First-principles data

1. pyridine adsorbed on GaN(0001), with H on three in four of the top Ga atoms, coverage 0.95 per nm², reacted: C5H7N (with H2 from the surface, on Ga): HSE06-D3//r2SCAN+rVV10 (remark: not checked against measurements; the slab has an unscreened polarization field; other products may be lower) reactive adsorption energy from the gas (negative if exothermic) -2.02 eV